DFT results

W7Ni (I4/mmm) was studied in EAM (force field), where its lowest optical phonon at the zone centre (negative if imaginary) equals 124.4 cm⁻¹.
LuSe5 (Cmcm) (on the lattice of ScSe5) was studied in rev-vdW-DF2, where its calculated band gap equals 0.00 eV.
LaY3Si4 (Amm2) (Amm2 order with 50% unlike pairs) was studied in PBEsol, where its density of states within about 0.4 eV of the Fermi level equals 0.642 states/eV per atom and its energy relative to the Amm2 order with 39% unlike pairs equals -17.77 meV/atom.
NaCaLuF6 (P3) was studied in PBEsol, where its formation energy equals -3.76 eV per atom.
Ta2Sn3Te10 (P-3m1) was studied in BEEF-vdW, where its calculated band gap equals 0.00 eV.
Within HSE06, BaSrHfS4 (Cmmm) (+1% biaxial strain in the (001) plane, other dimensions held) is found to have a mean distance to the nearest neighbour of 2.652 Å, a shortest distance from S to its first shell of neighbours of 2.472 Å and a longest distance from S to its first shell of neighbours of 2.581 Å.
Within rVV10, C16H22Br6F2As2Sn (P-1) is found to have a bulk modulus of 11 GPa.
Within PET-MAD-S 1.6+D3(BJ) (machine-learned potential), Rb2MgIBr3 (Immm) is found to have a bulk modulus of 18 GPa.
Fe5PtCoNi3 (P4mm) (+0.8% biaxial strain in the (001) plane) was studied in MACE-MPA-0 (machine-learned potential), where its volume equals 12.2 Å³ per atom.
Within PET-OMat-S+D3(BJ) (machine-learned potential), lanthanum stannate pyrochlore (+0.75% shear strain between [001] and [110]) is found to have an energy relative to the unstrained cell of 0.201 meV/atom and a shear stress of 0.618 GPa.
Cd3SnS3Te (Amm2) was studied in r²SCAN, where its density of states within about 0.2 eV of the Fermi level equals 0.114 states/eV per atom.
BeNa2SiTeSe3 (P1) was studied in PBEsol, where its formation energy equals -0.72 eV per atom.
Nb6C3N (R3) was studied in HSE06, where its calculated band gap equals 0.00 eV.
L12 NbRu3 (Pm-3m) was studied in r²SCAN, where its elastic constant C44 equals 178.7 GPa, its Poisson's ratio (Hill average) equals 0.291, its longitudinal speed of sound in a polycrystal equals 6.451 km/s, its transverse speed of sound in a polycrystal equals 3.503 km/s and its elastic Debye temperature equals 476.6 K.
Within rev-vdW-DF2, SnPt4Se10 (C2/m) (at 3 GPa) is found to have a density of states within about 0.4 eV of the Fermi level of 0.253 states/eV per atom.
Within r²SCAN, Sn3Si3C8 (R3m) is found to have a density of 5.207 g/cm³, a mean distance to the nearest neighbour of 1.897 Å, a lattice constant a of 3.256 Å, a lattice constant c of 55.91 Å and a mean distance from the Sn site to its 4 nearest neighbours of 2.107 Å.